Simulation summary

At the r²SCAN+rVV10 level, 3.12 cat.% Y + 3.12 cat.% Sc co-doped tetragonal HfO2 (P42/nmc) with compensating O vacancies on 1.56% of O sites (fully relaxed, single Hf30YScO63 SQS) (remark: not checked against measurements; the tetragonal cell is distorted, and is tetragonal only on average) shows an average high-frequency dielectric constant ε_∞ of 4.69.

At the ωB97M-V//ωB97X-D3(BJ) level, gaseous GeMe2(SiCl3) (name: dimethyl(trichlorosilyl)germanium) (remark: not checked against measurements) shows an adiabatic ionisation energy of 6.83 eV.

At the ωB97M-V//r²SCAN+rVV10 level, the reaction aniline → NHPh* + H* (by N-H scission) on a-Al2O3 surface covered with fluorine at 7.2 atoms/nm² (1.11 nm² supercell) (remark: not checked against measurements; one patch of a glass that a learned potential made; the slab has a lower form) shows a ΔE, separated reactants → adsorbed products of -0.49 eV.

According to ωB97M-V//ωB97X-D3(BJ), the gas-phase dissociation HfCl3(Me-amd)⁻ → HfCl2(Me-amd)⁻ + Cl (Me-amd: N,N'-dimethylacetamidinato) (remark: not checked against measurements) has a dissociation energy at 0 K of 5.17 eV.

At the r2SCAN meta-GGA level, C(i) in zinc-blende Si0.5Ge0.5 (space group F-43m) (an ordered alloy, charge +1, C2v symmetry, local vibrational mode: the 4th highest of 4, in a phonon gap) (remark: its lab check passed, but had no case like this) shows a harm. freq. of 278 cm-1 and a vibrational frequency in the harmonic approximation with the defect's C labelled as ¹³C rather than ¹²C of 269 cm-1.

At the PBEsol at r²SCAN's lattice level, a nearest-neighbor Zn(In)–H(i) pair in bixbyite indium oxide (space group Ia-3) (charge 0, C1 symmetry, local vibrational mode: the highest of 3, mainly a stretch of O-H) (remark: rough, as the stretch pulls hard on its neighbours) shows a harm. freq. of 2542 cm-1.

At the CCSD(T)//ωB97X-D3(BJ) level, the gas-phase dissociative ionization e⁻ + SiCl2(OiPr) → SiCl2⁺ + OiPr + 2 e⁻ (remark: not checked against measurements) shows a thermochemical onset at 0 K of 12.80 eV.

At the r2SCAN meta-GGA level, polar orthorhombic (Pca21) Hf0.5Zr0.5O2 with Al on 12.5% of the cation sites, Ti on 6.25% of the cation sites and compensating vacancies on 3.12% of the O sites (stress-free, one quasi-random Hf13Zr13Al4Ti2O62 cell, single domain, axis 1 the long one and 3 along the polarization as counted from fluorite) (remark: not checked against measurements; the polar phase is strongly distorted; a more distorted form of the stress-free polar phase is lower) shows an elastic stiffness C11 of 213 GPa, an elastic stiffness C22 of 324 GPa, an elastic stiffness C33 of 289 GPa, an elastic stiffness C23 of 103 GPa, an elastic stiffness C13 of 26 GPa and an elastic stiffness C12 of 91 GPa.

According to HSE06-D3(BJ)//r²SCAN+rVV10, the reaction O-H* + Ru(EtCp)(dmpd) → O-Ru(EtCp)* + Hdmpd (Ru(EtCp)(dmpd) = (2,4-dimethylpentadienyl)(ethylcyclopentadienyl)ruthenium) at a full inhibitor layer of acetic acid (bound by AcOH + OH* → C2H3O2* + H2O; 3.4 per nm²) on amorphous SiO2 with 4.1 OH/nm² (1.45 nm² supercell) (remark: not checked against measurements; from a constrained structure, not a true saddle; one patch of a glass that a learned potential made; the slab has a lower form) has an E_TS relative to the separated reactants of 1.18 eV and an increase in TS energy caused by the inhibitor, relative to the uninhibited surface, each at its best site of 1.74 eV.

According to HSE06 hybrid DFT, interstitial N next to interstitial N in 4H-SiC (space group P63mc) (4H polytype, charge +1, spin 1/2, about C1 symmetry, nucleus: C with 2 N at 1.39 to 1.43 Å and 3 Si at 1.90 to 2.24 Å, 1.43 Å from the atom with the most spin) (remark: this charge is never the stable one) has a ¹³C isotropic hyperfine parameter a_iso of -11.0 MHz, a b(¹³C) (where A∥ = a + 2b) of 20.9 MHz, a spin-up minus spin-down electron count in the atom's Voronoi cell of 0.160 electrons, a N_s↑ − N_s↓ in the atom's PAW sphere of 0.002 electrons and an atomic p spin population ρ_p (PAW sphere) of 0.091 electrons.

According to LAK + a Boltzmann-Landauer line model, a polycrystalline L12 Al3Sc interconnect line with a 0.5 nm nonconducting liner (trench twice as deep as wide, 295 K, diffuse walls, grains as long as the conductor is wide) (remark: not checked against measurements; some of the line model's inputs missed their lab checks; the grain boundaries' resistance may depend on the cell) has a line resistance per unit length at 8 nm trench width of 4270 Ω/μm, a line resistance per unit length at 10 nm trench width of 2140 Ω/μm, a line resistance per unit length at 15 nm trench width of 640 Ω/μm, a line resistance per unit length at 20 nm trench width of 281 Ω/μm and a line resistance per unit length at 50 nm trench width of 24.5 Ω/μm.

At the LC-ωPBE-D3(BJ)/SMD//B3LYP-D4 with no outer waters level, the aqueous equilibrium [Zn(H2O)6]²⁺ + S2O3²⁻ ⇌ [Zn(S2O3)(H2O)5] + H2O (ligand, in any protonation state: thiosulfate) (remark: the same calculation in ωB97M-V/SMD missed its lab check; the method's mean absolute error on like measurements is 8.8 log units) shows a log K for binding at 25 °C of 11.8.

According to r2SCAN meta-GGA, interstitial O at the Σ5 (310)[001] symmetric tilt grain boundary in CsCl-type RuAl (one solute atom per 0.84 nm²) (remark: not checked against measurements) has a solute-induced change in the work of separation per solute atom in the Rice-Wang model, solute staying where cleavage leaves it (negative = embrittling) of -0.51 eV, a segregation-induced change in ideal work of fracture per unit area, solute staying at its as-cleaved site of -0.10 J m-2 and an energy to move an interstitial solute from bulk RuAl to the free surface, solute as found on cleavage (negative if bound) of -2.21 eV.

According to scalar-relativistic r²SCAN, an isolated pair of neutral Cl and Zr atoms (lowest electronic state found, positive if the Zr end is positive) has a permanent dipole moment (PDM) at R = 0.25 Å of 0.53 D, a permanent dipole moment (PDM) at R = 0.3 Å of 1.21 D, a permanent dipole moment (PDM) at R = 0.35 Å of -1.00 D, a permanent dipole moment (PDM) at R = 0.4 Å of -0.86 D, a permanent dipole moment (PDM) at R = 0.45 Å of -1.38 D and a permanent dipole moment (PDM) at R = 0.5 Å of -1.22 D.

According to DD-PBE0 on HSE06 geometries, a nearest-neighbor H(i)–H(i) pair in rutile (titanium dioxide) (charge +1, spin 1/2, about C1 symmetry, nucleus: O with 3 Ti at 1.85 to 2.04 Å, 2.04 Å from the atom with the most spin) (remark: this charge is never the stable one; the sign means little, as η is near 1) has an electric quadrupole interaction constant eQV_zz/h of O-17 of -1.28 MHz.

At the optB88-vdW//rev-vdW-DF2 level, the reaction Al(CH3CH(CH2)CH3)2(N(CH3)2)* → Al(CH3CH(CH2)CH3)2* + N(CH3)2* on Al-terminated γ-TiAl(110) (remark: this method puts whole depositions too far uphill) shows a ΔE_rxn (species adsorbed separately) of 0.10 eV.

At the HSE06-D3(BJ)//r²SCAN+rVV10 level, the reaction O-H* + HfCp2Cl2 → O-Hf(C5H5)2Cl* + HCl (HfCp2Cl2 = dichlorobis(cyclopentadienyl)hafnium) on a-MoO3 surface (4.1 OH nm⁻²) representing the native oxide of molybdenum (1.46 nm² supercell) (remark: r2SCAN+rVV10 missed its lab check on barriers; from a constrained structure, not a true saddle; one patch of a glass that a learned potential made) shows an activation energy E_a referenced to the adsorbed state of -0.02 eV and an E_TS relative to the separated reactants of -0.76 eV.

According to PBE0-D3(BJ)//ωB97X-D3(BJ), the gas-phase dissociative ionization e⁻ + c-C4H8 → C4H7 (SMILES [CH]1CCC1) + H⁺ + 2 e⁻ (parent molecule: cyclobutane) has a thermochemical onset at 0 K of 17.66 eV.

At the r²SCAN-D4//ωB97X-D3(BJ) level, the CoCl2⁻ + NH3 channel of dissociative attachment to CoCl2(NH3) in the gas phase (remark: not checked against measurements) shows a thermochemical onset at 0 K of -1.43 eV.

According to PBE0-D3(BJ)//ωB97X-D3(BJ), the gas-phase dissociative ionization e⁻ + Mo(CO)(CNMe) → Mo(CNMe)⁺ + CO + 2 e⁻ (CNMe: methyl isocyanide) (remark: not checked against measurements; a ground state's spin is unsure) has a thermochemical onset at 0 K of 7.07 eV.

According to PBEsol ΔSCF on HSE06 geometries, an O atom (bonded to 2 Si at 1.59 to 1.62 Å with an angle of 144°; 1.7 Å from the defect's centre; 0.2 Å into the amorphous SiO2 from the interface) at a regular Si-Si bond with added Cl (charge -1; 1.1 Å into the Si from the interface) in a stack of SiO2 on Si(001) (model 2) (remark: atoms' shifts narrowly missed their lab check; one small model of the interface; the passivant doesn't stay bonded at the defect) has a XPS binding-energy shift of O 1s from the same atom's defect-free value of -0.38 eV, an initial-state contribution to the O 1s core-level shift relative to the same atom without the defect of -0.37 eV and an O 1s chemical shift due to final-state effects, relative to the same atom in the defect-free system of -0.01 eV.

At the DFT (PBEsol) level, Co at the Σ7 (21-30)[0001] symmetric tilt grain boundary in hcp Ru (1.64 solute atoms per nm²) (remark: the same calculation in r2SCAN missed its lab check) shows an impurity segregation energy at its preferred segregation site, relative to its preferred site in bulk ruthenium (negative if bound) of -0.46 eV.

At the HSE06 hybrid DFT level, Li4Ba3Bi4 (space group Immm) (relaxed using the r2SCAN functional, a the shortest axis and c the longest) (remark: without dispersion, so weakly bound layers or chains may lie too far apart; its Fermi surface is small, so slight doping could change this greatly) shows a ρ₀λ product along a (constant mean free path approximation) of 224 ×10⁻¹⁶ Ω m², a product of bulk resistivity and electron mean free path for current along b, with constant mean free path of 87.0 ×10⁻¹⁶ Ω m², a ρλ along the c axis at constant λ of 2460 ×10⁻¹⁶ Ω m² and a constant-mean-free-path ρλ (harmonic mean over the three principal axes) of 183 ×10⁻¹⁶ Ω m².

According to HSE06 hybrid DFT, In(Si) in silicon carbodiimide nitride (space group Aea2) (remark: not checked against measurements) has a PL FWHM (300 K, electron capture, initial charge 0) of 0.75 eV.

At the transition-state theory on optB88-vdW//r²SCAN+rVV10 level, the reaction O-H* + MoCl5 → O-MoCl4* + HCl at a full inhibitor layer of bis(dimethylamino)dimethylsilane (bound by SiMe2(NMe2)2 + H* → SiC4H12N* + C2H7N; 2.3 per nm²) on hydroxylated monoclinic ZrO2 (-111) surface with a bridging OH density of 4.5 nm⁻² (1.33 nm² slab cell, gas phase at 10 Pa) (remark: not checked against measurements; a structure isn't fully relaxed; from a constrained structure, not a true saddle; the final products' energy is unknown; the reference layer relaxed to a lower form; with estimated vibrations) shows a base-10 logarithm of the per-site net rate in s⁻¹ at 250 °C, assuming no competing reactions of -28.6, a base-10 logarithm of the per-site net rate in s⁻¹ at 400 °C, assuming no competing reactions of -22.3 and a base-10 logarithm of the per-site net rate in s⁻¹ at 550 °C, assuming no competing reactions of -18.3.

According to rev-vdW-DF2, the sublimation Al2(C6H12NO)2(Me)4(s) → Al2(C6H12NO)2(Me)4(g) (C6H12NO has SMILES CC([O-])=NC(C)(C)C) (molecular crystal, space group C2) (remark: this method missed its lab check on differences between like compounds; this functional's sublimation energies depend on the pseudopotentials) has a sublimation energy excluding zero-point and thermal contributions of 135.3 kJ/mol, a ΔH_subl at T = 298 K of 129.6 kJ/mol, a rigid-molecule static sublimation energy (in-crystal molecular geometry) of 142.1 kJ/mol and an intramolecular energy change on going from the crystal conformation to the relaxed gas-phase conformation of -6.8 kJ/mol.

At the r²SCAN+rVV10 on r²SCAN geometries level, one impact of a neutral 15 eV He atom on bare W(100) (incident along the normal, on a line that passes 0.46 Å from W at the top and 1.80 Å from W 1.5 Å below the top, slab at 0 K, at the moment of the greatest force on the projectile) (remark: not checked against measurements; one trajectory, not a mean) shows a PE vs. resting slab + distant projectile of 12.76 eV.

At the rev-vdW-DF2 level, I2 adsorbed on bare Cu(111) (coverage 1.14 per nm², reacted: split into 2 × I (on Cu), 1 I-I bond opened) (remark: the same calculation in r2SCAN+rVV10 missed its lab check) shows an E_ads for reactive adsorption from the gas phase (negative if exothermic) of -3.50 eV.

According to LAK on r²SCAN geometries, an O atom (bonded to 1 In and 3 Zn; 3.71 Å from the defect) at an O vacancy holding one H (charge +1; as H on metal; the missing O was bonded to 1 In and 3 Zn; nearest metals Zn at 1.8 Å, In at 2.1 Å, Zn at 2.3 Å, Zn at 2.5 Å and Zn at 3.6 Å) in amorphous In-Ga-Zn-O (In:Ga:Zn = 1:1:2) (remark: such values missed their lab check; a learned potential made the glass) has an oxygen-17 quadrupolar coupling C_Q of 2.75 MHz.

At the r2SCAN meta-GGA level, the fcc Cu(111) / 4 atomic planes of hcp Ti(0001) / hcp Ru(0001) junction (layers named in order from the bottom, domain matching 19:13:16 in surface cells, strain within 2.4%, close-packed rows offset in azimuth by 10° then 14° relative to the preceding layer) (remark: an idealized interface) shows an interplanar spacing across the interface between the lower Cu and the Ti of 2.25 angstrom and a minimum Cu–Ti separation between Ti and the underlying Cu of 2.46 angstrom.

According to RPBE on rescaled r²SCAN geometries, an unsupported (110) film with a thickness of 0.23 nm, made of tungsten disilicide (space group I4/mmm) (1-atomic-layer slab) has a density of states at the Fermi level of 0.699 states/(eV atom).

According to scalar-relativistic r²SCAN, an isolated neutral Zr–Mo atom pair (Mo → Zr (at rest), vs. E_lab, classical scattering on the repulsive part of V(r), lowest state found) (remark: not checked against measurements) has a nuclear stopping cross section at 205 eV of 457 eV Å², a nuclear stopping cross section at 616 eV of 920 eV Å², a nuclear stopping cross section at 2052 eV of 1750 eV Å² and a nuclear stopping cross section at 6155 eV of 2740 eV Å².